CuHf₄P (1 0 1) (P4/mcc), 6.0 Å film by BEEF-vdW -> work function 3.79 eV
L12 Pt₃Sn (1 1 1) (Pm3̄m), 11.6 Å film by r2SCAN -> work function 5.24 eV